We ran r2SCAN+rVV10 and r2SCAN on AlPS4 (P222) and found that its position of the strongest infrared absorption band is 450 cm-1, its IIR of the strongest band is 743 km/mol, its total IR intensity is 1971 km/mol and its highest polar longitudinal optical phonon frequency is 604 cm-1. When AgInZrS4 (Imma) is calculated with r2SCAN + SOC (remark: The undoped crystal's own electrons and holes change the coefficient by 10 μV/K or more up to 10¹⁸ per cm³ at 900 K, and the second set's often at heavier doping and lower temperature too. Those values hang on the gap, and on giving electrons and holes the same relaxation time. r2SCAN usually makes a gap too narrow. HSE06 gives these bands a gap of 1.45 eV), the intrinsic thermopower at 600 K is -251 μV/K and the intrinsic thermopower at 900 K is -167 μV/K. When Ag3TaS4 (P-43m) is calculated with r2SCAN+rVV10 and r2SCAN, the longitudinal e_max is 0.03 C/m², the maximum d33 over all directions is 2.6 pC/N, the maximum shear piezoelectric response d_shear is 4.6 pC/N, the absolute value of the hydrostatic piezoelectric charge coefficient is 0.0 pC/N, the effective g33 along the optimum direction is 60.5 mV m/N and the maximum thickness-mode electromechanical coupling coefficient k_t² is 0.1 %. When BaRuSbO6 (P312) (at 300 kelvin) is calculated with r2SCAN meta-GGA, the median free path of the heat carriers is 22 nm, the median velocity of the phonons responsible for heat conduction is 2.5 km/s and the median lifetime of heat-carrying phonons is 11 ps. We ran r2SCAN + SOC on p-type transport in C7H6CuIN4 (C2) (remark: The undoped crystal's own electrons and holes change the coefficient by 10 μV/K or more up to 10¹⁸ per cm³ at 900 K, and the second set's often at heavier doping and lower temperature too. Those values hang on the gap, and on giving electrons and holes the same relaxation time. r2SCAN usually makes a gap too narrow. HSE06 gives these bands a gap of 2.79 eV; The holes are so heavy that they may hop rather than move in bands, which the calculation assumes) and found that its maximum power factor divided by relaxation time at 300 K is 3.4 ×10¹⁰ W/(m K² s), its maximum power factor divided by relaxation time at 600 K is 3.1 ×10¹⁰ W/(m K² s) and its maximum power factor divided by relaxation time at 900 K is 2.8 ×10¹⁰ W/(m K² s). We ran r2SCAN+U and HSE06 on Ag5Ni2F12 (C2/m) and found that its highest polar longitudinal optical phonon frequency is 478 cm-1. We ran r2SCAN+rVV10 and r2SCAN on Al2Se3 (Cc) and found that its stiffness coefficient c11 is 74.6 GPa, its stiffness coefficient c12 is 21.9 GPa, its stiffness coefficient c13 is 17.0 GPa, its stiffness coefficient c22 is 66.0 GPa, its stiffness coefficient c23 is 14.8 GPa and its stiffness coefficient c33 is 98.4 GPa. When La3BiCu2O8 (P4mm) is calculated with HSE06 hybrid DFT, the optical permittivity ε_opt is 5.20, the optical index n is 2.28, the Δn is 0.254, the sub-gap reflectivity R is 0.152 and the electronic polarizability volume is 27.7 Å³ per formula unit.